Crystal; Space group; System; Functional; Remark; Defect formation enthalpy ΔHf [eV]
BaSr8As6; R-3, #148; V_Sr[0] defect (12-fold site), 30-atom supercell, referenced to the pure elements; r²SCAN; doubtful: it includes the strain energy of another functional's geometry; 3.0
Sc2TaNbO8; P2; neutral O vacancy (site 4 of 4), 24-atom cell, from the pure elements; MACE-MPA-0 (machine-learned potential); -; 6.3
Mg2MnRh3; P4/mmm; neutral Mn-on-Rh antisite (8-fold site), 24-atom cell, from the pure elements; vdW-DF2; doubtful: it includes the strain energy of another functional's geometry; 1.6
Cs2IrPdO6; P-3m1, #164; H_i[0] defect, 30-atom supercell, referenced to the pure elements; PBEsol; not the ground state; -1.0
LaCrP2O8; P-3, #147; Cr_P[0] defect, 36-atom supercell, referenced to the pure elements; PBEsol; -; 2.6
VCrMnGe; F-43m; neutral Cr-on-V antisite, 32-atom cell, from the pure elements; PBEsol; doubtful; 0.7
ordered Ca4Sb2.5P0.5; I-4, #82; V_Sb[0] defect (site 1 of 2), 28-atom supercell, referenced to the pure elements; PET-MAD-S 1.6 (machine-learned potential); -; 0.5
NaTi5Se8; C2/m, #12; V_Se[0] defect (site 4 of 4), 28-atom supercell, referenced to the pure elements; PBEsol; -; 2.9
InAlAsSb; Cm; neutral As-on-In antisite (next to 4 Sb), 32-atom cell, from the pure elements; r²SCAN; -; 1.4
Hf2AlSi2; Immm, #71; V_Al[0] defect, 30-atom supercell, referenced to the pure elements; optB88-vdW; doubtful: it includes the strain energy of another functional's geometry; 0.3
CaPt7Sb2P2; I4/mmm, #139; V_Sb[0] defect, 24-atom supercell, referenced to the pure elements; PBEsol; -; 2.7
ZrMo2Se4Te2; -; V_Mo[0] defect (next to 3 Se and 3 Te) in a sheet, 27-atom supercell, referenced to the pure elements; PBEsol; -; 3.2
Sr2Pd4Zn3In; P-4m2, #115; V_Sr[0] defect, 30-atom supercell, referenced to the pure elements; PET-MAD-S 1.6 (machine-learned potential); -; 3.4
ordered ZnSe0.5Te0.5; Pmm2, #25; V_Se[0] defect (site 2 of 2), 24-atom supercell, referenced to the pure elements; LDA; doubtful: it includes the strain energy of another functional's geometry; 3.7
Tl2CdMnF6; Fm-3m, #225; Mn_Tl[0] defect, 30-atom supercell, referenced to the pure elements; vdW-DF-cx; -; 2.7
Nb8RuAl3C4; Imm2, #44; Ru_i[0] defect, 32-atom supercell, referenced to the pure elements; HSE06; doubtful: it includes the strain energy of another functional's geometry; 0.3
Cd2Zn3Te5; R3m; neutral Cd vacancy (site 1 of 2), 40-atom cell, from the pure elements; PBEsol; -; 2.1
Zn3SSeTe; Imm2, #44; V_Se[0] defect, 30-atom supercell, referenced to the pure elements; LDA; doubtful: it includes the strain energy of another functional's geometry; 3.9
TiNb3C2N2; R3m, #160; V_Ti[0] defect, 32-atom supercell, referenced to the pure elements; r²SCAN+SOC; -; 4.9
Ba2VS4; P21/m, #11; v_S[0] defect (site 2 of 3), 28-atom supercell, referenced to the pure elements; r²SCAN+D3(BJ)-ATM; doubtful: it includes the strain energy of another functional's geometry; 3.7
Pb4Sn4S7Se; Pm, #6; V_Pb[0] defect (site 2 of 4), 32-atom supercell, referenced to the pure elements; OFR2; doubtful: it includes the strain energy of another functional's geometry; 1.4
Sc3RuGa2Al3; P31m; neutral Al vacancy, 27-atom cell, from the pure elements; PBEsol; -; 2.8
In5Sn2Bi4; P2/m, #10; Bi_In[0] defect (site 2 of 3), 33-atom supercell, referenced to the pure elements; PET-OMAD-S (machine-learned potential); -; 0.1
PdNi3Ga3Al; R3, #146; C_i[0] defect, 32-atom supercell, referenced to the pure elements; LDA; doubtful: it includes the strain energy of another functional's geometry; 2.7